DFT results

1. TaBiCa2O6 in I4/m, #87: DFT (r2SCAN) (remark: doubtful: it includes the strain energy of another functional's geometry) enthalpy of formation -2.69 eV per atom
2. AlBP2 in Pm, #6, under uniaxial strain of -0.5% in the [001] direction: PBE0@PBE computed bandgap 2.06 eV
3. RuCoNiSi6 in I4mm: PET-OMat-S (machine-learned potential) wavenumber of the lowest-lying optical phonon at the Brillouin zone centre (negative if imaginary) 117.2 1/cm
4. SnCdNa2Se4 in C2/m, #12, (010)-plane biaxial strain: -2.25%: PET-OMAD-S (machine-learned potential) volume 23.1 Å³ per atom
5. CuAsF4 in R-3m, #166, at the lattice parameters of CuSbF4: HSE03 computed minimum direct band gap 1.809 eV
6. TaPb2LaO6 in Fm-3m, #225: SevenNet-0 (machine-learned potential) enthalpy of formation -2.22 eV per atom
7. BaSbBr in Fdd2, #43: AM05 computed bandgap 0.00 eV
8. cubic perovskite SnPbO3 in Pm-3m, #221: DFT (PBEsol) effective mass of electrons 0.25 m_e